1. bare, unpassivated (-111) surface of the monoclinic polymorph of HfO2, Cl atom (in Cl3Zr; bonded to Zr) of the adsorbed product of the step ZrCl4 → ZrCl3* + Cl*, adsorbate coverage of 0.76 per nm²: HSE06 ΔSCF on r²SCAN+rVV10 geometries (remark: its lab check passed, but had no case like this; the product may have lower forms) Cl 2p3/2 BE (vs. E_vac of the adsorbate-free surface, one-point calibration to experiment) 203.96 eV
2. breakdown of CH3N(CH3)NH already adsorbed on Hf/N-terminated HfN(100) into N(CH3)2* and NH*: RPBE//rev-vdW-DF2 (remark: not checked against measurements) energy change of the surface reaction, each species adsorbed on its own -1.46 eV
3. amorphous In-Ga-Zn oxide (In:Ga:Zn = 3:1:1), O atom (bonded to 3 In and 1 Zn; to 3 In without the defect; 3.00 Å from the defect) at an O vacancy (charge +2; the missing O was bonded to 3 In and 1 Zn; nearest metals In at 2.5 Å, In at 2.6 Å, Zn at 2.7 Å, In at 2.9 Å and In at 3.4 Å): LAK on r²SCAN geometries (remark: such values missed their lab check; a learned potential made the glass) nuclear quadrupole coupling constant C_Q of ¹⁷O -4.46 MHz
4. gas-phase protonolysis TS for TaBr3I2 + HI → TaBr2I3 + HBr, via the spin-singlet route: ωB97X-D3(BJ) breaking Ta–Br bond length 2.70 Å, Mayer bond order of the breaking Ta–Br bond 0.65, breaking H–I bond length 1.84 Å, Mayer bond order of the breaking H–I bond 0.51, length of the forming Ta–I bond 2.90 Å, Mayer bond order of the incipient Ta···I bond 0.67
5. silicon (100) surface (2×1) whose dimers each carry one hydrogen atom and one NH2 group, with all the groups on the same side of the row, C atom (bonded to 3 H and N; one of 8 alike) of intact adsorbed Zr(NMe2)4, adsorbate coverage of 0.85 per nm²: PBEsol ΔSCF on r²SCAN+rVV10 geometries (remark: its lab check passed, but had no case like this) C 1s BE (vs. E_vac of the adsorbate-free surface, one-point calibration to experiment) 289.69 eV
6. surface-hydroxylated α-Al2O3(0001) with bridge-bonded OH at an areal density of 15.3 nm⁻², band of the Al-O stretch of OH bonded to two Al and Hf (mixed with the motion of the slab's own bonds; antisymmetric Al-O stretch of OH bonded to two Al; the lower in wavenumber of 2 such; one mode per cell) at the reacting site before the step O-H* + (O)2HfCl2* → (O)3HfCl* + HCl (earlier: HfCl4 binds at O-H and loses Cl as HCl, then the grafted group loses Cl as HCl to another O-H), computational cell 1.4 nm² in area: r²SCAN+rVV10 (remark: such values missed their lab check in r2SCAN+rVV10; less sure, as it couples to atoms that were held) harmonic normal-mode frequency 603 1/cm
7. Ni at the Σ11 (332)[1-10] symmetric tilt grain boundary in fcc Cu, substituting for Cu 2.4 Å from the boundary plane, one solute atom per 1.20 nm²: r²SCAN (remark: this method missed its lab check) ΔE_seg (bulk Cu substitutional reference, negative = exothermic segregation) 0.04 eV
8. HfZrO4 [Pc], Y on Zr's site next to a vacancy of O, polar orthorhombic phase, Hf and Zr in alternate (001) planes, charge 0, spin 1/2, on the O site with 1 Hf and 2 Zr at a mean 2.11 Å, about C1 symmetry, nucleus: Hf with 6 O at 2.03 to 2.20 Å, with the most spin: r²SCAN on HSE06 geometries ∫(ρ↑ − ρ↓) dV over the atom's Voronoi cell 0.236 electrons
9. 4H-SiC [P63mc], Cl on C's site next to a vacancy of Si, on the hexagonal site of C and the quasi-cubic site of Si, net spin 1 μB at charge 0 and 0 μB at charge -1: DD-r²SCAN + one-dimensional multiphonon theory with HSE06 coupling (remark: other routes probably dominate; such values missed their lab check badly, and real capture can be far faster) σ_n (direct multiphonon, 300 K, q = 0) 2.6e-19 cm²
10. SiO2 layer on the 4H-SiC(1-100) surface, Si atom (bonded to 4 C at 1.84 to 1.93 Å; 2.1 Å from the defect's centre; 1.1 Å into the 4H-SiC from the interface) at interstitial H (charge -1; 1.7 Å into the 4H-SiC from the interface) in a stack: HSE06 ΔSCF (remark: atoms' shifts narrowly missed their lab check; one small model of the interface; the frozen core made Si's shifts 12% too large in test molecules) Si 2p BE shift (reference: mean peak position inside defect-free 4H-SiC) -0.50 eV
11. cubic gallium phosphide [F-43m], Si_Ga substitutional defect at a 90° Shockley partial with P core, Burgers vector 1/6⟨112⟩, line along ⟨110⟩, glide plane (111), core structure: glide set, with the double-period reconstruction, one defect per 15.4 Å of line: dielectric-dependent r²SCAN hybrid on r²SCAN geometries (remark: the same calculation in r2SCAN missed its lab check in Si; includes the potential of a charged line, which depends on the cell) defect–dislocation binding energy at midgap E_F, q = -1 at the core and q = +1 in the bulk, positive for attraction 0.33 eV
12. BN [F-43m], C on N's site next to Mg on B's site, charge -1, spin 1/2, about C3v symmetry: DD-PBE0 on HSE06 geometries total net spin on boron atoms 0.03 electrons, total net spin on carbon atoms 0.64 electrons, total net spin on magnesium atoms 0.09 electrons, total net spin on nitrogen atoms 0.24 electrons
13. bond-breaking step that turns adsorbed CHOH into adsorbed COH plus hydrogen adatom on Al/Ru-terminated RuAl(110): r²SCAN+rVV10//rev-vdW-DF2 (remark: not checked against measurements; the slab's lower magnetic state isn't used) energy change of the surface reaction, each species adsorbed on its own -0.82 eV
14. cubic molybdenum [Im-3m], Au solute atom at the (110) surface, one Au solute per 8.1 Å of ledge, unreconstructed vicinal (5 4 -1) face with ledges along [1-11] and terraces 11.5 Å across, energy zero taken as Au embedded mid-terrace in the top layer, replacing one Mo: GGA-PBEsol (remark: not checked against measurements) site energy of the solute embedded in the step edge in place of one molybdenum atom -0.28 eV, site energy of the solute embedded in the lower terrace in place of a top-layer molybdenum atom at the step foot 0.69 eV, E_site (solute adatom attached to the step, μ_Mo = E_bulk per atom) -0.22 eV, relative energy of the adatom-on-terrace configuration (additional Mo atom taken at the bulk energy per atom) 0.24 eV
15. monoclinic ZrO2 [P21/c], Mn on Zr's site, net spin 4 μB at charge -1 and 5 μB at charge -2: HSE (remark: such barriers missed their lab check, and real ones can be far lower) classical electron capture barrier at charge -1 from the configuration coordinate diagram 0.14 eV, Marcus barrier for electron capture in charge state -1 0.17 eV
16. bare TiN(100), C atom (in C5H5; bonded to H and 2 C, and to Ti of the surface; one of 2 alike) of reacted NiCp2 (split into C5H5Ni (on N) and C5H5 (on Ti)), coverage 0.86 per nm²: r²SCAN+rVV10 (remark: other products may be lower) length of the C–H bond 1.08 Å, smallest bonded C–C distance 1.41 Å, longest C–C bond length 1.43 Å, d(C–Ti_surf) 2.59 Å, height along the surface normal, measured from the adsorbate-free slab's topmost heavy atom 2.5 Å
17. vapor-phase ligand metathesis of GaH(CH3)2 with AlH3 giving GaH2(CH3) and AlH2(CH3): ωB97X-D3(BJ) length of the reacting Ga–C bond in the first reactant 1.97 Å, Ga–C Mayer bond order in the first reactant (reacting bond) 1.03, Ga Hirshfeld charge (first reactant) 0.47 e, second reactant's reacting Al–H bond length 1.59 Å, Al–H Mayer bond order in the second reactant (reacting bond) 0.95, q(Al) (Hirshfeld, second reactant) 0.49 e
18. amorphous In-Ga-Zn oxide (In:Ga:Zn = 2:1:3), O atom (neighbours Zn at 2.00 Å (which has 4 O), In at 2.12 Å (5 O), In at 2.20 Å (4 O), Zn at 2.27 Å (5 O); 2.88 Å from the defect) at an O vacancy (charge 0; the missing O was bonded to 3 In and 1 Zn; nearest metals Zn at 1.9 Å, In at 1.9 Å, In at 2.1 Å, In at 2.3 Å and Ga at 3.3 Å), 1 eV broadening, energy scale calibrated to ZnO's measured peak: LAK with a full core hole on r²SCAN geometries (remark: such values missed their lab check; a learned potential made the glass) O K-edge XAS peak position (5th of 5 peaks) 546.0 eV
19. Si–N scission reaction between F⁻ and a water-solvated silicon nitride cluster (SiF3-NHSi(OH)3), 3 additional explicit H₂O, etchant at 1 mol L⁻¹, associative reaction path: ωB97M-V/SMD//B3LYP-D4 (remark: this method missed its lab check) ΔE(IM3, adduct) relative to separated reactants -155.9 kJ mol⁻¹, electronic energy of TS4 (Si–N bond cleavage) relative to the separated reactants -128.3 kJ mol⁻¹, E_elec(PC) rel. to isolated reactants -143.9 kJ mol⁻¹
20. amorphous phase of In-Ga-Zn-O with 3:2:1 cation stoichiometry, O atom (bonded to 2 In, 1 Ga and 1 Zn; 3.36 Å from the defect) at interstitial H (charge +1; as a hydroxyl; nearest metals Ga at 2.4 Å, Zn at 2.4 Å, Zn at 2.6 Å, In at 2.6 Å and In at 2.7 Å): r²SCAN (remark: such values missed their lab check; a learned potential made the glass; the sign means little, as η is near 1) nuclear quadrupole coupling constant C_Q of ¹⁷O 3.25 MHz, electric-field-gradient (EFG) asymmetry η 0.94
21. reaction RuCp2* → Ru(cyclo[CCHCHCHCH])(Cp)* + H* on Ru(0001) precovered with 7.5 CO per nm², slab area 1.59 × 10⁻¹⁴ cm² per cell: harmonic transition-state theory on r²SCAN+rVV10//rev-vdW-DF2 (remark: the same calculation in rev-vdW-DF2 missed its lab check on clean surfaces' barriers; may be too fast, as any rise to the separated fragments isn't counted) log10 of the forward rate coefficient in s⁻¹ at 200 °C 9.5, log10 of the forward rate coefficient in s⁻¹ at 300 °C 10.2, log10 of the forward rate coefficient in s⁻¹ at 400 °C 10.6
22. indium phosphide, Pt_In center, charge +1, spin 1, about Cs symmetry, nucleus: P with 1 Pt at 2.36 Å and 3 In at 2.60 to 2.61 Å, 2.36 Å from the atom with the most spin: DD-PBE0 on HSE06 geometries (remark: the ground state is unsure) ∫(ρ↑ − ρ↓) dV over the atom's Voronoi cell 0.254 electrons
23. bixbyite In2O3 [Ia-3], Al on In's site next to Mo on In's site, charge +3, C1 symmetry, local vibrational mode: the highest of 3 found about its light atoms, mostly of atoms other than the defect's Al: r²SCAN (remark: the structure may be metastable in r2SCAN; further local modes may be missing; may lie within the host's longitudinal optical band) squared amplitude of the normalised mass-weighted eigenvector on one O atom at a distance of 1.86 Å from the defect Al 0.57, kinetic energy distribution (KED) fraction for one oxygen atom in the vicinity of the defect 0.08, squared amplitude of the normalised mass-weighted eigenvector on one O atom at a distance of 1.96 Å from the defect Al 0.07, squared amplitude of the normalised mass-weighted eigenvector on one O atom at a distance of 1.98 Å from the defect Al 0.06, fractional contribution of the defect's aluminum atom to the kinetic energy of the mode 0.04
24. Al(iPr-amd)Cl adsorbed on Al/Cu-terminated η2-CuAl(001) (axes b < c < a), iPr-amd: N,N'-diisopropylacetamidinate: RPBE//rev-vdW-DF2 (remark: the same calculation in rev-vdW-DF2 missed its lab check) E_form (ref. Al(s), CH4(g), NH3(g), HCl(g), H2(g)) 6.50 eV